Simulation summary

With r²SCAN+rVV10, we obtain for HgCd$_{2}$ZnSe$_{4}$ (I$\bar{4}$) a modulus of rigidity (G) of 17 GPa and an elastic modulus of 46 GPa. Calculations on UO3 (Pm-3m) with r2SCAN yield a modulus of rigidity (G) of 66 GPa and an elastic modulus of 174 GPa. Calculations on WMo2Tc (Fm-3m) with r2SCAN yield a modulus of rigidity (G) of 132 GPa and an elastic modulus of 344 GPa. With r²SCAN+U, we obtain for Li$_{3}$Cu$_{3}$Mg$_{15}$Ni$_{16}$TaO$_{38}$ (R3) a modulus of rigidity (G) of 91 GPa and an elastic modulus of 232 GPa. With r2SCAN, we obtain for Ag$_{3}$Au$_{3}$Ge$_{4}$Si$_{6}$P$_{12}$ (R3m) a modulus of rigidity (G) of 46 GPa and an elastic modulus of 117 GPa. With r2SCAN, we obtain for TiCu$_{3}$ (P4/nmm) a modulus of rigidity (G) of 53 GPa and an elastic modulus of 141 GPa. With r2SCAN, we obtain for Hg$_{6}$TeO$_{6}$F$_{6}$ (R$\bar{3}$) a modulus of rigidity (G) of 24 GPa and an elastic modulus of 68 GPa. With r²SCAN+D4, we obtain for (BF3)(SOF2)(CF4)2 (P1) a modulus of rigidity (G) of 3 GPa and an elastic modulus of 7 GPa. Calculations on Y$_{2}$Si$_{3}$O$_{3}$N$_{4}$ melilite with r2SCAN yield a modulus of rigidity (G) of 102 GPa and an elastic modulus of 255 GPa. With r2SCAN, we obtain for Na$_{6}$LiSc$_{14}$As$_{7}$S$_{14}$ (R$\bar{3}$) a modulus of rigidity (G) of 39 GPa and an elastic modulus of 96 GPa. With r2SCAN, we obtain for Lu$_{2}$CdO$_{4}$ (Fd$\bar{3}$m) a modulus of rigidity (G) of 56 GPa and an elastic modulus of 147 GPa. Calculations on MgMo$_{2}$N$_{3}$ (P6$_{3}$/mmc) with PBEsol yield a modulus of rigidity (G) of 187 GPa and an elastic modulus of 461 GPa. Calculations on AlTiTaO$_{6}$ (P4$_{2}$nm) with r²SCAN+U yield a modulus of rigidity (G) of 130 GPa and an elastic modulus of 331 GPa. Calculations on Mg3Zr4NbN8 (R-3m) with r2SCAN yield a modulus of rigidity (G) of 155 GPa and an elastic modulus of 376 GPa. Calculations on CaNi$_{4}$O$_{8}$ (R$\bar{3}$m) with r²SCAN+U yield a modulus of rigidity (G) of 59 GPa and an elastic modulus of 150 GPa. Calculations on MgHfN$_{2}$ (I4$_{1}$/amd) with r2SCAN yield a modulus of rigidity (G) of 158 GPa and an elastic modulus of 377 GPa. With r²SCAN+U, we obtain for YTiO$_{3}$ (Pnma) a modulus of rigidity (G) of 54 GPa and an elastic modulus of 143 GPa. Calculations on Nb6V3O11 (P1) with r²SCAN+U yield a modulus of rigidity (G) of 91 GPa and an elastic modulus of 231 GPa. Calculations on vanadium(IV) oxide (VO$_{2}$) (Pbca) with r²SCAN+U yield a modulus of rigidity (G) of 96.5 GPa and an elastic modulus of 252 GPa. Calculations on MgZn3S4 (P-43m) with r2SCAN yield a modulus of rigidity (G) of 30 GPa and an elastic modulus of 80 GPa. Calculations on KLi2As (Pmmn) with r2SCAN yield a modulus of rigidity (G) of 14 GPa and an elastic modulus of 35 GPa. Calculations on Re$_{8}$OsPt (P$\bar{3}$m1) with r2SCAN yield a modulus of rigidity (G) of 206 GPa and an elastic modulus of 522 GPa. With r2SCAN, we obtain for Ta$_{3}$NbV$_{6}$Ge$_{2}$ (P3m1) a modulus of rigidity (G) of 70 GPa and an elastic modulus of 187 GPa. Calculations on La$_{6}$MgIn (P4/mmm) with r2SCAN yield a modulus of rigidity (G) of 20 GPa and an elastic modulus of 50 GPa. Calculations on SrAlSn (P6$_{3}$/mmc) with r2SCAN yield a modulus of rigidity (G) of 31 GPa and an elastic modulus of 74 GPa. With r2SCAN, we obtain for 4H-elemental silicon (P6$_{3}$/mmc) a modulus of rigidity (G) of 68 GPa and an elastic modulus of 165 GPa. Measurements on Si (Fd-3m) find a shear modulus of 66.6 GPa (isotropic aggregate from single-crystal data) and a Young's modulus of 170 GPa (single crystal, LSI chip). Calculations on manganese ditelluride (MnTe$_{2}$) (P$\bar{3}$m1) with r2SCAN yield a modulus of rigidity (G) of 12 GPa and an elastic modulus of 31 GPa. Calculations on Mn7Ni4Al5 (P-43m) with r2SCAN yield a modulus of rigidity (G) of 49 GPa and an elastic modulus of 130 GPa. With r²SCAN+rVV10, we obtain for NbNOF6 (P-1) a modulus of rigidity (G) of 12 GPa and an elastic modulus of 32 GPa. Calculations on KCd$_{4}$ScTe$_{6}$ (P$\bar{3}$m1) with r2SCAN yield a modulus of rigidity (G) of 14 GPa and an elastic modulus of 38 GPa. With r²SCAN+rVV10, we obtain for Sn4GeSe5 (Pnma) a modulus of rigidity (G) of 20 GPa and an elastic modulus of 49 GPa. With r2SCAN, we obtain for MnScGaS$_{4}$ (Pnma) a modulus of rigidity (G) of 35 GPa and an elastic modulus of 90 GPa.